DFT results

## unsupported 2-cation-layer (111) slab cleaved from ferroelectric o-HfO2 (Pca21), polar axis along c, bare slab, optimized in-plane lattice constants, areas and face labels from the as-cut cell and its polarization
r²SCAN+rVV10 results
remark: not checked against measurements; the film left that phase as it relaxed, and what it became depends on the search; the k-mesh can miss a band edge
ionisation energy E_I on the P+ side: 7.54 eV
ionisation energy at the polarisation's negative face: 7.54 eV
electron affinity E_vac − E_C on the side with positive bound polarization charge: 2.60 eV
electron affinity of the negative polar surface: 2.60 eV
calculated bandgap energy (counting any surface states): 4.94 eV